Simulation summary

Nb on Si's site in beta-Si3N4 in P63/m (charge +1, no free-carrier scattering, 1e20 defects/cm³, averaged over directions) was studied in r2SCAN + T-matrix and Boltzmann transport (remark: this method missed its lab check on dopants that give free carriers; the defect's scattering is probably a little low; may not be converged in the phonon mesh; this method makes the pure crystal's conductivity far too high), where its added thermal resistivity at 300 K equals 8.2 m K/kW.